DFT results

- Y3Sc3FeSbP (Pm): AM05 (remark: doubtful: it includes the strain energy of another functional's geometry) energy of mixing from Y3Sc3FeSb2 and Y3Sc3FeP2 in the Amm2 structure 8.022 meV/atom